First-principles data

r2SCAN+rVV10 predicts that the reaction Si-H + H2S → Si-SH + H2 of one molecule with one Si-H bond in hydrogenated a-SiCN containing 39 atom % H (Si36N22C28H54 supercell) (at one 1.5 Å bond picked as typical, with the attacked Si bonded to 1 H, 1 N and 2 C, and the leaving H to 1 Si, with the molecule beside it, before it reacts) (remark: the glass is a bond-switching model) has a net charge on the attacked Si by Bader partitioning of 2.77 e, a partial charge (Bader) on the leaving H of -0.67 e, a partial charge (Bader) on the molecule's S of -0.01 e and an atoms-in-molecules (AIM) net charge of the transferred hydrogen of 0.03 e. r2SCAN+rVV10 gives the reaction Si-C + H2 → Si-H + H-C of one molecule with one Si-C bond in non-crystalline SiC hydrogenated to 42 at.% H (cell formula Si40C44H60) (at one 1.88 Å bond picked as typical, with the attacked Si bonded to 4 C, and the leaving C to 2 H and 2 Si at angles of 107°, 108° and 111° to the bond, in the product) (remark: the glass is a bond-switching model) a net charge on the attacked Si by Bader partitioning of 2.70 e, a partial charge (Bader) on the leaving C of -0.70 e, an AIM charge on the attacking hydrogen atom from the reactant molecule of -0.67 e and an atoms-in-molecules (AIM) net charge of the transferred hydrogen of -0.01 e. r2SCAN+rVV10 gives the reaction Si-O + H2 → Si-H + H-O of one molecule with one Si-O bond in amorphous HfSiO4 (at one 1.65 Å bond picked as typical, with the attacked Si bonded to 4 O, and the leaving O to 1 Si and 2 Hf at angles of 95° and 127° to the bond, before the molecule comes) (remark: a learned potential made the glass) a net charge on the attacked Si by Bader partitioning of 3.23 e and a partial charge (Bader) on the leaving O of -1.50 e. r2SCAN+rVV10 gives the reaction Si-O + H2 → Si-H + H-O of one molecule with one Si-O bond in amorphous SiOCN with 11% H (modelled as Si40O40N18C10H14) (at one 1.63 Å bond picked as typical, with the attacked Si bonded to 3 O and 1 C, and the leaving O to 2 Si at an angle of 160° to the bond, in the product) (remark: the glass is a bond-switching model) a net charge on the attacked Si by Bader partitioning of 3.04 e, a partial charge (Bader) on the leaving O of -1.45 e, an AIM charge on the attacking hydrogen atom from the reactant molecule of -0.67 e and an atoms-in-molecules (AIM) net charge of the transferred hydrogen of 0.64 e. r2SCAN+rVV10 gives the reaction Si-O + NH3 → Si-NH2 + H-O of one molecule with one Si-O bond in non-crystalline Si2N2O (at one 1.63 Å bond picked for a low transition state, with the attacked Si bonded to 3 O and 1 N, and the leaving O to 2 Si at an angle of 122° to the bond, at the transition state) (remark: a learned potential made the glass; the attacked bond doesn't fully break) a net charge on the attacked Si by Bader partitioning of 3.18 e, a partial charge (Bader) on the leaving O of -1.55 e, a partial charge (Bader) on the molecule's N of -1.58 e and an atoms-in-molecules (AIM) net charge of the transferred hydrogen of 0.63 e. r2SCAN+rVV10 predicts that the reaction Si-N + HCl → Si-Cl + H-N of one molecule with one Si-N bond in non-crystalline Si3N4 (at one 1.74 Å bond picked for a low transition state, with the attacked Si bonded to 4 N, and the leaving N to 3 Si at angles of 91° and 124° to the bond, in the product) (remark: a learned potential made the glass; the molecule falls apart with no barrier; the attacked bond doesn't fully break) has a net charge on the attacked Si by Bader partitioning of 3.08 e, a partial charge (Bader) on the leaving N of -2.06 e, a partial charge (Bader) on the molecule's Cl of -0.77 e and an atoms-in-molecules (AIM) net charge of the transferred hydrogen of 0.44 e. r2SCAN+rVV10 gives the reaction Si-O + NH3 → Si-NH2 + H-O of one molecule with one Si-O bond in amorphous SiO2 of ordinary density, built by bond switching (at one 1.63 Å bond picked for a low transition state, with the attacked Si bonded to 4 O, and the leaving O to 2 Si at an angle of 131° to the bond, with the molecule beside it, before it reacts) (remark: the glass is a bond-switching model) a net charge on the attacked Si by Bader partitioning of 3.26 e, a partial charge (Bader) on the leaving O of -1.63 e, a partial charge (Bader) on the molecule's N of -1.29 e and an atoms-in-molecules (AIM) net charge of the transferred hydrogen of 0.45 e. r2SCAN+rVV10 gives the reaction Si-O + HBr → Si-Br + H-O of one molecule with one Si-O bond in Si27C18O45H54 model of porous organosilicate glass (SiCOH) with two methyls for every three silicon atoms (at one 1.63 Å bond picked for a low product, with the attacked Si bonded to 3 O and 1 C, and the leaving O to 2 Si at an angle of 151° to the bond, with the molecule beside it, before it reacts) (remark: the glass is a bond-switching model) a net charge on the attacked Si by Bader partitioning of 3.15 e, a partial charge (Bader) on the leaving O of -1.63 e, a partial charge (Bader) on the molecule's Br of -0.24 e and an atoms-in-molecules (AIM) net charge of the transferred hydrogen of 0.23 e. r2SCAN+rVV10 predicts that the reaction Si-O + HCl → Si-Cl + H-O of one molecule with one Si-O bond in methyl-terminated OSG (SiCOH) with Me/Si = 1.0 (Si22C22O33H66 cell) (at one 1.63 Å bond picked as typical, with the attacked Si bonded to 3 O and 1 C, and the leaving O to 2 Si at an angle of 133° to the bond, with the molecule beside it, before it reacts) (remark: the glass is a bond-switching model) has a net charge on the attacked Si by Bader partitioning of 3.15 e, a partial charge (Bader) on the leaving O of -1.63 e, a partial charge (Bader) on the molecule's Cl of -0.38 e and an atoms-in-molecules (AIM) net charge of the transferred hydrogen of 0.36 e. r2SCAN+rVV10 gives the reaction Si-O + H2O → Si-OH + H-O of one molecule with one Si-O bond in organosilicate glass (SiCOH) with 25% of its bridges as Si-CH2-Si (Si32C16O48H32 model) (at one 1.63 Å bond picked as typical, with the attacked Si bonded to 2 O and 2 C, and the leaving O to 2 Si at an angle of 145° to the bond, at the transition state) (remark: the glass is a bond-switching model) a net charge on the attacked Si by Bader partitioning of 3.00 e, a partial charge (Bader) on the leaving O of -1.49 e, a partial charge (Bader) on the molecule's O of -1.39 e and an atoms-in-molecules (AIM) net charge of the transferred hydrogen of 0.65 e. r2SCAN+rVV10 predicts that the reaction Si-N + HF → Si-F + H-N of one molecule with one Si-N bond in silicon-rich amorphous SiN:H containing 13 at.% hydrogen (modeled as Si52N56H16) (at one 1.71 Å bond picked as typical, with the attacked Si bonded to 1 H and 3 N, and the leaving N to 3 Si at angles of 115° and 118° to the bond, with the molecule beside it, before it reacts) (remark: the glass is a bond-switching model) has a net charge on the attacked Si by Bader partitioning of 2.99 e, a partial charge (Bader) on the leaving N of -2.33 e, a partial charge (Bader) on the molecule's F of -0.81 e and an atoms-in-molecules (AIM) net charge of the transferred hydrogen of 0.69 e. r2SCAN+rVV10 gives the reaction Si-F + NH3 → Si-NH2 + HF of one molecule with one Si-F bond in fluorosilicate glass (SiOF) with 7 atomic percent fluorine (model composition Si36F8O68) (at one 1.58 Å bond picked for a low transition state, with the attacked Si bonded to F at 1.58, O at 1.60, O at 1.61 and O at 1.62 Å, and the leaving F to Si at 1.58 Å, the 2nd of 2 such, in the product) (remark: the glass is a bond-switching model) a net charge on the attacked Si by Bader partitioning of 3.23 e and a partial charge (Bader) on the molecule's N of -1.65 e.